Simulation summary

the gas-phase dissociative electron attachment e⁻ + SnF2(NH2)2 → SnF(NH2)2⁻ + F / CCSD(T)//ωB97X-D3(BJ) (remark: not checked against measurements) / minimum energy thermochemically required for the reaction at 0 K: 2.35 eV